DFT results

| Formula | Symmetry | Method | Result |
|---|---|---|---|
| HgCdPBr | Pmma, #51 | r2SCAN+rVV10 | calculated least direct gap 2.00 eV; calculated band gap with spin-orbit coupling 1.98 eV |
| BiAlRuO6 | P42nm, #102 | DFT-r2SCAN | volume 11.1 Å³/atom |